{"compound": "rhombohedral Zn12Cu5Zr2", "space_group": "R-3m", "method": "r²SCAN", "ΔH_f [eV per atom]": -0.20}
{"compound": "orthorhombic In8Mg3Ba3", "space_group": "Immm", "method": "r²SCAN", "ΔH_f [eV per atom]": -0.47}
{"compound": "trigonal K6OSe2", "space_group": "P-3m1", "method": "r2SCAN+rVV10", "ΔH_f [eV per atom]": -1.27}
{"compound": "hexagonal V5Si3N", "space_group": "P63/mcm", "method": "r²SCAN", "ΔH_f [eV per atom]": -0.78}